Computed values

PET-OMat-S (machine-learned potential) predicts that a Ge_Si^{×} center (next to 1 Ge and 3 Si) in SnSi3Ge4 in #6 (32 atoms per supercell, pure elements as reference) has an E_form of -0.10 eV.
WC gives a Pb_Ga center in alpha2-GaTi3 (sublattice concentration 1/6) (remark: doubtful: it includes the strain energy of another functional's geometry) a substitutional energy of 1.06 eV.